DFT results

Si (silicon), substitutional nitrogen atom complexed with a substitutional carbon atom (NSi–CSi), charge 0, spin 1/2, about C3v symmetry, nucleus: Si with 4 Si at 2.35 to 2.36 Å, 6.14 Å from the atom with the most spin, mean of 3 alike by DD-PBE0 on HSE06 geometries (remark: sensitive to the k-mesh; the isotropic part lacks core polarization) => isotropic ²⁹Si hyperfine coupling a -3.95 MHz, axial ²⁹Si hyperfine coupling b (A∥ = a + 2b) -1.45 MHz